DFT results

| Crystal | Space group | Theory | Result |
|---|---|---|---|
| ThRu₃ intermetallic | No. 63 | DFT-r2SCAN | resistivity–mean free path product 13.9 10⁻¹⁶ Ω m²; resistivity × electron MFP, best axis 9.7 10⁻¹⁶ Ω m²; ρλ along the worst axis 63.1 10⁻¹⁶ Ω m²; charge-current spin polarization Pj (majority spin positive) 0.00 % |
| CoGa₂ intermetallic | No. 123 | DFT-r2SCAN | resistivity–mean free path product 9.6 10⁻¹⁶ Ω m²; resistivity × electron MFP, best axis 8.0 10⁻¹⁶ Ω m²; ρλ along the worst axis 15.9 10⁻¹⁶ Ω m²; charge-current spin polarization Pj (majority spin positive) 4 % |
| scandium zirconium nitride (Sc₈Zr₇N₆) | No. 166 | DFT-r2SCAN | resistivity–mean free path product 26.9 10⁻¹⁶ Ω m²; resistivity × electron MFP, best axis 18.7 10⁻¹⁶ Ω m²; ρλ along the worst axis 220.0 10⁻¹⁶ Ω m²; charge-current spin polarization Pj (majority spin positive) 0.00 % |
| titanium tungsten carbide (Ti₃W₄C₇) | No. 194 | DFT-r2SCAN | resistivity–mean free path product 62.3 10⁻¹⁶ Ω m²; resistivity × electron MFP, best axis 42.0 10⁻¹⁶ Ω m²; charge-current spin polarization Pj (majority spin positive) 0.00 % |
| Hf₉N₈Te₈ | No. 166 | DFT-r2SCAN | resistivity–mean free path product 34.7 10⁻¹⁶ Ω m²; resistivity × electron MFP, best axis 23.7 10⁻¹⁶ Ω m²; ρλ along the worst axis 432.6 10⁻¹⁶ Ω m²; charge-current spin polarization Pj (majority spin positive) 0.00 % |
| Ti₂TaC₂N | No. 194 | DFT-r2SCAN | resistivity–mean free path product 37.5 10⁻¹⁶ Ω m²; resistivity × electron MFP, best axis 33.9 10⁻¹⁶ Ω m²; ρλ along the worst axis 47.5 10⁻¹⁶ Ω m²; charge-current spin polarization Pj (majority spin positive) 0.00 % |